DFT results

## HTaTe2 [R3m, No. 160]
SOGGA11-X results
calculated band gap: 3.34 eV

## IInO6Ra [P312, No. 149]
DFT (PBEsol) results
energy of formation: -1.45 eV/atom

## BeCl4Cu2 [I-42m, No. 121]
GFN1-xTB (tight binding) results
lowest optical phonon at the zone centre (negative if imaginary): 77.59 cm⁻¹

## Pb4ZnS5 [I-4m2]
DFT (r2SCAN) results
remark: without LO-TO splitting
top optical phonon: 261 cm-1

## AuInNi2 [P4/mmm, No. 123]
DFT (r2SCAN) results
lowest optical phonon at the zone centre (negative if imaginary): 98.66 cm⁻¹

## ordered Ba0.5Sr0.5F [R-3m, No. 166]
HSE12s results
lowest optical phonon at the zone centre (negative if imaginary): 75.08 cm⁻¹

## ordered Mg0.6Zn0.4O [C2/m, No. 12]
DFT (PBEsol) results
volume: 9.5 Å³/atom

## ordered W1.5Mo1.5Pt [P-4m2, No. 115]
r²SCAN+SOC results
density of states within about 0.2 eV of the Fermi level: 0.750 states/eV per atom

## At2Mg [P4_2/nmc, No. 137]
r²SCAN+D3(BJ) results
remark: doubtful
hole mass (harmonic mean over directions): 1.332 m_e

## HfRuRhGa [F-43m]
N12 results
volume: 14.9 Å³/atom

## double perovskite Ba2BiLuO6
DFT (PBEsol) results
remark: doubtful: two programs disagree under PBEsol; without LO-TO splitting
top optical phonon: 697 cm-1

## ordered GaP0.2As0.8 [I-4, No. 82], on the lattice of In5PAs4
DFT (r2SCAN) results
mean distance to the nearest neighbour: 2.600 Å
mean distance from the Ga site to its 4 nearest neighbours: 2.628 Å

## AlInN4Sc2 [R-3m, No. 166], +0.75% biaxial strain in the (0001) plane
DFT (r2SCAN) results
volume: 11.1 Å³/atom

## BrCl2I [P-1, No. 2], at 4 GPa
DFT-LDA results
lowest optical phonon at the zone centre (negative if imaginary): 51.37 cm⁻¹

## In2GaAlN4 [R3m]
DFT (PBEsol) results
calculated smallest direct gap: 0.487 eV

## BaFeSO [P21/m]
rev-vdW-DF2 results
largest spin moment on one atom: 3.035 μB